Calculated properties

PBEsol gives Ag2YAsO4 in P2/m an energy of formation of -1.34 eV per atom.

MACE-MPA-0+D3(BJ) (machine-learned potential) gives ordered Sc₀.₂Al₀.₄Ga₀.₄N in I4̄m2 an energy of formation of -1.16 eV per atom.

r2SCAN+rVV10 predicts that Ca₂Ti₂SnO₈ in C2/m has an energy of formation of -3.10 eV per atom.

rSCAN gives Rb₂CaCl₂I₂ in I4/mmm an energy of formation of -2.22 eV per atom.

HSE06+D3(BJ) gives ordered Hf₀.₈Zr₀.₂S₀.₂Se₁.₈ in P3m1 an energy of formation of -1.57 eV per atom.

r2SCAN+rVV10 predicts that SnSbF5 in P1 (remark: doubtful: it includes the strain energy of another functional's geometry) has an energy of formation of -2.47 eV per atom.

MS-PBEl gives ordered Sn₂.₅Si₀.₅C₂ in R3m (remark: doubtful: it includes the strain energy of another functional's geometry) an energy of formation of 0.67 eV per atom.

MACE-MPA-0 (machine-learned potential) gives Cd₃Y₃RhCuZn in P6̄2c an energy of formation of -0.45 eV per atom.